| formula | space group | system | theory | remark | result |
|---|---|---|---|---|---|
| PtSi₃As₂ | P1 | - | HISS | - | calculated widest gap near the Fermi level 1.088 eV; calculated gap between filled and empty levels 1.088 eV |
| chromium | Pm3̄n | Ru(Cr) (12-fold site), 1 out of 32 | r2SCAN meta-GGA | - | density of states within about 0.4 eV of the Fermi level 0.784 states/eV per atom |
| CaTaN₂ | R3̄m | - | DFT (PBEsol) | - | volume 11.8 Å³ per atom |
| Au₃Ag₂In | P2/m | (0 0 1) slab, 19.2 Å thick layer | TM | doubtful: it includes the strain energy of another functional's geometry | surface energy 1.11 J/m² |
| MgCoNi₂N | P4/mmm | neutral V(Co), 30-atom simulation cell | r2SCAN meta-GGA | - | mean outward shift of the defect site's first shell of neighbours -0.003 Å; largest shift of a host atom 0.164 Å |
| Y4As2SbBi | P2/m | - | r2SCAN meta-GGA | - | density of states within about 0.4 eV of the Fermi level 0.133 states/eV per atom |
| TaW₇ | P4̄m2 | neutral V(W) (site 1 of 3), 32-atom simulation cell | DFT (PBEsol) | - | density of states within about 0.4 eV of the Fermi level 0.637 states/eV per atom |
| MgSnF6 | P4/mmm | - | DFT (PBEsol) | - | volume 16.4 Å³ per atom |
| CoPt₃ | Pm3̄m | (1 1 1) slab, 8.8 Å thick layer | DFT (PBEsol) | - | magnetic moment 0.70 μB per atom |
| SrMnPdAs2 | I-4m2 | (100) surface, 6.2 Å film | HSEsol | doubtful: this k-mesh is coarse for a metal | work function 3.87 eV |
| CuPtSb | F4̄3m | neutral V(Cu), 24-atom simulation cell | TM | - | density of states within about 0.4 eV of the Fermi level 0.501 states/eV per atom |
| Zr₂PdNi₂ | - | thin (100)-oriented layer, thickness ≈ 10 Å, indices referred to the ordered cell | HSE06 hybrid DFT | - | work function 3.72 eV |